Simulation summary

Formula  Symmetry  Method  Compression modulus [GPa]
alpha-GaPO4  -  DFT-r2SCAN  42
TmAl3(BO3)4  R32  DFT-r2SCAN  209
Sr3Pd4Al4  Immm  DFT-r2SCAN  75
Ba2SnSe3F2  Pnma  r2SCAN+rVV10  43
La4CuZn  P4/mmm  DFT-r2SCAN  36
Rh4Ge3As  Pm  DFT-r2SCAN  178
Al2VS4  C2/m  DFT-r2SCAN  83
Nb5VW4  P4/mmm  DFT-r2SCAN  207